First-principles data

CoSr<sub>2</sub>O<sub>2</sub>ClI (No. 107)
functional: DFT-PBEsol
density of states within about 0.2 eV of the Fermi level: 0.449 states/eV per atom
spin polarisation near the Fermi level: -79.79 %
largest spin moment on one atom: 1.941 μB

LaCu<sub>2</sub>NaP<sub>2</sub> (No. 164)
functional: DFT-r2SCAN
density of states within about 0.2 eV of the Fermi level: 0.108 states/eV per atom